[transition-state theory on HSE06-D3(BJ)//r2SCAN+rVV10] Cl-terminated Si(100)-(2×1) (one Cl per dimer atom), etch step (*O)(*Si)(*SiCl)SiCl + HCl(g) → (*Si)(*SiCl)SiCl2···*OH (HCl adding across the Si-O back bond; O inserted in one of its back bonds), cell area 1.18 nm² (remark: r2SCAN+rVV10 missed its lab check on barriers): log₁₀ of the barrier-crossing rate (s⁻¹ per free site) from the gas phase at 25 °C and 1 Torr = -18.2, log₁₀ of the barrier-crossing rate (s⁻¹ per free site) from the gas phase at 250 °C and 1 Torr = -9.4, log₁₀ of the barrier-crossing rate (s⁻¹ per free site) from the gas phase at 600 °C and 1 Torr = -4.5, log10 of the elementary-step rate constant in s⁻¹ from the adsorbed state at T = 25 °C = -12.2, log10 of the elementary-step rate constant in s⁻¹ from the adsorbed state at T = 250 °C = -2.4
[transition-state theory on r2SCAN+rVV10] amorphous SiO2 with 4.1 OH/nm², reaction O-SiH2I* + H2O → O-SiH2(OH)* + HI (co-reactant's ligand exchange; following O-H* + SiH2I2 → O-SiH2I* + HI; the grafted Si is bonded to one O of the surface), 1.45 nm² supercell (remark: this method missed its lab check on barriers; one patch of a glass that a learned potential made): log10 r (r in s⁻¹ per free site), from the gas phase at 1 Torr and 100 °C = -0.9, log10 r (r in s⁻¹ per free site), from the gas phase at 1 Torr and 200 °C = -0.5, log10 r (r in s⁻¹ per free site), from the gas phase at 1 Torr and 300 °C = -0.3, log10 r (r in s⁻¹ per free site), from the gas phase at 1 Torr and 400 °C = -0.1, log10 k_ads→TS (k in s⁻¹) at 100 °C = 3.1, log10 k_ads→TS (k in s⁻¹) at 200 °C = 4.8